Simulation summary

Calculations on Li$_2$TaSbO$_6$ (No. 146) with PBEsol yield a directional harmonic mean hole mass ⟨1/m$_h$*⟩⁻¹ of 2.101 m0, a G$_H$ of 104.8 GPa, a Hill Young's modulus E$_H$ of 252.7 GPa, an elastic stiffness constant C$_{11}$ of 260.8 GPa and an elastic stiffness constant C$_{12}$ of 49.06 GPa.
Calculations on ordered GaP$_{0.6}$As$_{0.4}$ (No. 160) (under biaxial strain of +1.2% in the (0001) plane) with PW91 yield a directional harmonic mean hole mass ⟨1/m$_h$*⟩⁻¹ of 0.126 m0.
With PBE+D3, we obtain for ordered Sn$_{0.5}$Si$_{0.5}$O$_2$ (No. 31) (under biaxial strain of -0.5% in the (001) plane) a directional harmonic mean hole mass ⟨1/m$_h$*⟩⁻¹ of 1.598 m0.
With PBEsol, we obtain for CdZn4S5 (R3m) (+1.5% shear strain between [0001] and [1-100]) a directional harmonic mean hole mass ⟨1/m$_h$*⟩⁻¹ of 0.509 m0, an E(ε) − E(0) of 0.341 meV atom⁻¹ and a τ of 0.366 GPa.
Calculations on clinoenstatite-type magnesium metagermanate (ε = +3.6% along [001], all other strain components zero) with PBE yield a directional harmonic mean hole mass ⟨1/m$_h$*⟩⁻¹ of 2.128 m0.
With r2SCAN, we obtain for tetragonal barium dioxide a directional harmonic mean hole mass ⟨1/m$_h$*⟩⁻¹ of 2.870 m0.
With optB88-vdW, we obtain for Li$_2$PNbS$_6$ (No. 146) (uniaxial strain ε = -1% along [1$\bar{1}$00]) (remark: doubtful) a directional harmonic mean hole mass ⟨1/m$_h$*⟩⁻¹ of 0.997 m0.
Calculations on ScAl3N4 (P3m1) (at 8 GPa) with PBEsol yield a directional harmonic mean hole mass ⟨1/m$_h$*⟩⁻¹ of 1.261 m0.
With PBEsol, we obtain for MgZn5O6 (P3m1) (+3% uniaxial strain along [1-100], other dimensions held) a directional harmonic mean hole mass ⟨1/m$_h$*⟩⁻¹ of 0.548 m0, an E(ε) − E(0) of 6.418 meV atom⁻¹ and a uniaxial stress (tension positive) of 5.908 GPa.
With RPBE+D3, we obtain for a sheet of ZnSnBr6 (+1% biaxial strain in its plane) (remark: doubtful: the differences between the cells may be largely numerical noise or rounding) a directional harmonic mean hole mass ⟨1/m$_h$*⟩⁻¹ of 1.980 m0.
With PBEsol+D3(BJ), we obtain for Cs$_2$LiBiCl$_6$ (No. 123) a directional harmonic mean hole mass ⟨1/m$_h$*⟩⁻¹ of 2.110 m0.
Calculations on GaAlO$_3$ (No. 161) (under biaxial strain of -3% in the (0001) plane) with PBE+D3(BJ) yield a directional harmonic mean hole mass ⟨1/m$_h$*⟩⁻¹ of 1.391 m0, an E(ε) − E(0) of 29.10 meV atom⁻¹ and a mean in-plane normal stress in the tension-positive convention of -16.81 GPa.
Calculations on ordered Hf$_{0.5}$Zr$_{0.5}$O$_2$ (No. 88) (uniaxial strain ε = +1.5% along [001]) with PBE (remark: doubtful) yield a directional harmonic mean hole mass ⟨1/m$_h$*⟩⁻¹ of 1.317 m0.
With PBEsol, we obtain for monoclinic AgAlAs2P2 (C2) a directional harmonic mean hole mass ⟨1/m$_h$*⟩⁻¹ of 0.557 m0, a G$_H$ of 27.86 GPa, a Hill Young's modulus E$_H$ of 72.13 GPa, a Voigt-Reuss-Hill Poisson ratio ν$_{VRH}$ of 0.294 and a longitudinal acoustic velocity (polycrystalline average) of 4.505 km/s.
With r2SCAN, we obtain for ordered Mg$_{0.375}$Zn$_{0.625}$S (No. 6) (under biaxial strain of -1% in the (100) plane) a directional harmonic mean hole mass ⟨1/m$_h$*⟩⁻¹ of 0.562 m0, an E(ε) − E(0) of 1.621 meV atom⁻¹ and a mean in-plane normal stress in the tension-positive convention of -1.195 GPa.
Calculations on Zn$_3$CdSn$_2$O$_8$ (No. 6) (uniaxial strain ε = -1.2% along [001]) with PBEsol yield a directional harmonic mean hole mass ⟨1/m$_h$*⟩⁻¹ of 1.305 m0, an E(ε) − E(0) of 0.662 meV atom⁻¹ and a uniaxial stress (tension positive) of -1.496 GPa.
With MS2, we obtain for InAl$_5$As$_6$ (No. 156) (+3.6% shear, axes [1$\bar{1}$00] and [11$\bar{2}$0]) a directional harmonic mean hole mass ⟨1/m$_h$*⟩⁻¹ of 0.287 m0.
Calculations on Sr$_2$CaTi$_3$O$_9$ (No. 123) with LAK (remark: doubtful) yield a directional harmonic mean hole mass ⟨1/m$_h$*⟩⁻¹ of 1.168 m0.
With optB88-vdW, we obtain for CdZnNb$_2$S$_7$ (No. 5) (under biaxial strain of -0.75% in the (001) plane) a directional harmonic mean hole mass ⟨1/m$_h$*⟩⁻¹ of 0.504 m0.
With GLLB-SC, we obtain for Zn4SSe2Te (Pmm2) (+2% uniaxial strain along [100], other dimensions held) a directional harmonic mean hole mass ⟨1/m$_h$*⟩⁻¹ of 0.293 m0.
Calculations on Zn$_2$HfGeO$_6$ (No. 146) with PBE yield a directional harmonic mean hole mass ⟨1/m$_h$*⟩⁻¹ of 3.415 m0.
With PBE, we obtain for low quartz (silicon dioxide) (under biaxial strain of +1.5% in the (0001) plane) (remark: doubtful) a directional harmonic mean hole mass ⟨1/m$_h$*⟩⁻¹ of 3.576 m0.
With GLLB-SC, we obtain for Hf3Si3N8 (R3) a directional harmonic mean hole mass ⟨1/m$_h$*⟩⁻¹ of 2.636 m0.
With PBE, we obtain for ordered Mg$_{0.5}$Zn$_{0.5}$O (No. 115) (under biaxial strain of -0.8% in the (110) plane) a directional harmonic mean hole mass ⟨1/m$_h$*⟩⁻¹ of 0.808 m0, an E(ε) − E(0) of 0.598 meV atom⁻¹ and a mean in-plane normal stress in the tension-positive convention of -0.897 GPa.